| formula | method | energy above the strain-free binary end members [meV per cation] |
|---|---|---|
| C impurity in Al30Ga16B2N48 strained by −2% | HSE (32% exact exchange) | 128 |